Computed values

1. BaGa2Te4 (P422, tetragonal): r2SCAN+rVV10 formation energy -0.93 eV per atom
2. Sr15HgW8O40 (P1, triclinic): r2SCAN meta-GGA calculated band gap including spin-orbit coupling 3.19 eV
3. MgSc2Se4 (magnesium scandium selenide) (Cmcm, orthorhombic): r2SCAN meta-GGA net spin moment 0.00 μB per atom
4. Ti5Ru8Sn3 (211) (Pm-3m, cubic): r2SCAN+rVV10 E_surf 3.03 J m⁻²
5. BaCdO2 (P3121, trigonal): r2SCAN+U net spin moment 0.00 μB per atom
6. Mg3V7C8 (I4/m, tetragonal), H at an interstitial site (H_i): r2SCAN meta-GGA interstitial hydrogen binding energy 0.98 eV, relaxation volume Ω_rel of an interstitial hydrogen atom -2.4 Å³, ΔM_tot of the cell on adding one H atom 0.00 μ_B
7. KPb7Ti15TcO40 (Cm): r2SCANh D_calc 5.55 g/cm3
8. LuCdAsSe (100) (Pnma, orthorhombic): r2SCAN+rVV10 ionization potential 5.50 eV
9. BaSr3Mn2Ti2O12 (Pmmm): r2SCAN meta-GGA net spin moment 0.00 μB per atom
10. CuGeSbTe (P-421m), (001) surface: r2SCAN+rVV10 E_surf 0.49 J m⁻²
11. Ta11Pd20Hg8 (Pmmn, orthorhombic): r2SCAN+rVV10 volume 17.2 A^3/atom
12. LiTaO2 (P63/mmc, hexagonal): r2SCAN+rVV10 G 124 GPa, elastic modulus (E) 303 GPa